Calculated properties

At the DFT (PBEsol) level, zircon-type yttrium orthovanadate (uniaxial [110] strain of +3%) shows an energy relative to the unstrained cell of 2.093 meV/atom and a uniaxial stress, positive in tension of 1.883 GPa. At the EAM (force field) level, Ag3Al5 (P4/mmm) (biaxial ε∥ = +1%, (001) plane) shows an energy relative to the unstrained cell of 0.978 meV/atom and a mean in-plane stress, positive in tension of 0.914 GPa. At the SevenNet-0 (machine-learned potential) level, BaSrSnTiO6 (Pmmm) (+0.5% uniaxial strain along [001]) shows an energy relative to the unstrained cell of 0.240 meV/atom and a uniaxial stress, positive in tension of 1.150 GPa. At the GFN1-xTB (tight binding) level, CaF2-type cobalt disilicide (-3% biaxial strain parallel to (001), zero out-of-plane strain) shows an energy relative to the unstrained cell of 31.34 meV/atom and a mean in-plane stress, positive in tension of -13.41 GPa. At the MACE-MPA-0 (machine-learned potential) level, TiAu2 (I4/mmm) (biaxial ε∥ = +1.6%, (001) plane) shows an energy relative to the unstrained cell of 7.324 meV/atom and a mean in-plane stress, positive in tension of 4.042 GPa. At the PET-MAD-S 1.6 (machine-learned potential) level, Ge3N4 (P31c) (+4.5% biaxial strain in the (0001) plane, other dimensions held) shows an energy relative to the unstrained cell of 60.95 meV/atom and a mean in-plane stress, positive in tension of 15.98 GPa. At the PET-OMat-S+D3(BJ) (machine-learned potential) level, CdZn2S3 (Imm2) (biaxial ε∥ = +0.5%, (100) plane) shows an energy relative to the unstrained cell of 0.388 meV/atom and a mean in-plane stress, positive in tension of 0.601 GPa. According to PET-MAD-S 1.6 (machine-learned potential), a two-dimensional (2D) nanosheet of ordered MoS0.5Se1.5 (uniaxial strain of -1% in the sheet plane, transverse to the shortest primitive vector) has an energy relative to the unstrained cell of 1.078 meV/atom and a uniaxial stress, positive in tension of -1.087 N/m. According to PBE+D3(BJ), alpha-quartz SiO2 (P3221) (-0.75% biaxial strain in the (11-20) plane) has an energy relative to the unstrained cell of 0.490 meV/atom and a mean in-plane stress, positive in tension of -0.832 GPa. At the PET-OMat-S (machine-learned potential) level, nickel monosilicide (Pmmn) (ε = +1.5% along [010], all other strain components zero) shows an energy relative to the unstrained cell of 1.649 meV/atom and a uniaxial stress, positive in tension of 3.034 GPa. According to SCAN, β-silicon carbide (biaxial ε∥ = +0.5%, (001) plane) has an energy relative to the unstrained cell of 0.883 meV/atom and a mean in-plane stress, positive in tension of 2.277 GPa. According to PET-OMAD-S (machine-learned potential), ordered Sn0.75Si0.25C (P-43m) (+1.5% biaxial strain parallel to (001), zero out-of-plane strain) has an energy relative to the unstrained cell of 6.541 meV/atom and a mean in-plane stress, positive in tension of 4.706 GPa. According to DFT (PBE), TaNbO5 (Pmn21) (+3% uniaxial strain along [001]) has an energy relative to the unstrained cell of 7.775 meV/atom and a uniaxial stress, positive in tension of 5.874 GPa. At the MACE-MPA-0 (machine-learned potential) level, ordered Co2Si0.75Ge0.25 (Pm) (uniaxial [010] strain of -2%) shows an energy relative to the unstrained cell of 3.324 meV/atom and a uniaxial stress, positive in tension of -4.839 GPa. At the PET-OMat-S (machine-learned potential) level, ordered W0.5Mo0.5O3 (P4/n) (uniaxial [100] strain of -1%) shows an energy relative to the unstrained cell of 0.618 meV/atom and a uniaxial stress, positive in tension of -1.382 GPa. According to PET-OMAD-S (machine-learned potential), Nb4CN2 (I4/mmm) (biaxial ε∥ = -0.75%, (001) plane) has an energy relative to the unstrained cell of 2.376 meV/atom and a mean in-plane stress, positive in tension of -4.327 GPa. According to Stillinger-Weber (force field), HgZnSeTe (R3m) (-1.2% biaxial strain in the (0001) plane) has an energy relative to the unstrained cell of 2.205 meV/atom and a mean in-plane stress, positive in tension of -1.057 GPa. At the DFT (PBE) level, LiAuTe (Fddd) (uniaxial [010] strain of +1.5%) shows an energy relative to the unstrained cell of 0.233 meV/atom and a uniaxial stress, positive in tension of 0.204 GPa. According to DFT (LDA), h-boron nitride (biaxial ε∥ = -1%, (0001) plane) has an energy relative to the unstrained cell of 6.494 meV/atom and a mean in-plane stress, positive in tension of -11.94 GPa. At the rigid-ion Morse (force field) level, ordered MnZr0.5Ti0.5O3 (R3) (biaxial ε∥ = -0.75%, (0001) plane) shows an energy relative to the unstrained cell of 1.426 meV/atom and a mean in-plane stress, positive in tension of -2.545 GPa. According to MACE-MPA-0 (machine-learned potential), Li2PtPdZn4 (R-3m) (uniaxial [11-20] strain of -2%) has an energy relative to the unstrained cell of 0.260 meV/atom and a uniaxial stress, positive in tension of -0.126 GPa. At the DFT (PBEsol) level, ordered In0.5Ga0.5AlO3 (R3) (uniaxial [0001] strain of -1.2%) shows an energy relative to the unstrained cell of 1.326 meV/atom and a uniaxial stress, positive in tension of -3.345 GPa. According to PET-OMat-S (machine-learned potential), δ-Ni5Ga3 (uniaxial [100] strain of +3%) has an energy relative to the unstrained cell of 3.101 meV/atom and a uniaxial stress, positive in tension of 2.938 GPa. At the DFT (PBEsol) level, half-Heusler titanium cobalt antimonide (-3% biaxial strain parallel to (111), zero out-of-plane strain) shows an energy relative to the unstrained cell of 37.16 meV/atom and a mean in-plane stress, positive in tension of -12.65 GPa. At the SevenNet-0 (machine-learned potential) level, Sb2FeGaO6 (R3) (biaxial ε∥ = -4.5%, (0001) plane) shows an energy relative to the unstrained cell of 34.03 meV/atom and a mean in-plane stress, positive in tension of -10.58 GPa. According to DFT (PBEsol), AuTe2I (Pmma) (biaxial ε∥ = -1%, (001) plane) has an energy relative to the unstrained cell of 1.208 meV/atom and a mean in-plane stress, positive in tension of -0.630 GPa. At the DFT (PBE) level, NbVO5 (Pmn21) (uniaxial [010] strain of -2%) shows an energy relative to the unstrained cell of 1.760 meV/atom and a uniaxial stress, positive in tension of -1.930 GPa. At the PET-OMat-S (machine-learned potential) level, BaZn2Sn2 (P4/nmm) (biaxial ε∥ = +1%, (001) plane) shows an energy relative to the unstrained cell of 0.935 meV/atom and a mean in-plane stress, positive in tension of 0.585 GPa. At the WC level, monoclinic silver(II) oxide (+1.6% biaxial strain parallel to (001), zero out-of-plane strain) (remark: doubtful) shows an energy relative to the unstrained cell of 4.932 meV/atom and a mean in-plane stress, positive in tension of 3.657 GPa. At the DFT (PBE) level, SnSi2O6 (C2) (+2.4% biaxial strain in the (010) plane) shows an energy relative to the unstrained cell of 4.189 meV/atom and a mean in-plane stress, positive in tension of 2.020 GPa. According to PET-OMat-S+D3(BJ) (machine-learned potential), ordered In0.75Ga0.25Se0.625S0.375 (Pm) (-2.4% biaxial strain parallel to (001), zero out-of-plane strain) has an energy relative to the unstrained cell of 9.804 meV/atom and a mean in-plane stress, positive in tension of -2.541 GPa. According to PET-MAD-S 1.6 (machine-learned potential), RhPd (R-3m) (+1.5% biaxial strain in the (0001) plane) has an energy relative to the unstrained cell of 7.943 meV/atom and a mean in-plane stress, positive in tension of 5.750 GPa.